Calculated properties

Task: estimate the RPBE result for S substituting for Si at the coincidence interface of tetragonal MoSi2(110) with Ru(0001) (one impurity atom per 1.24 nm², near-coincidence match of 7:19 surface cells, in-plane rotation 4.2°, misfit accommodated by straining the ruthenium 1.6% and 1.3%) (remark: the same calculation in r2SCAN missed its lab check; an idealized interface, with no sites tried inside the Ru; the conductor would break within itself first).
Answer: Δ(2γ_int) per solute atom in the Rice-Wang model, solute on the Ru fracture surface (negative = embrittling) -1.91 eV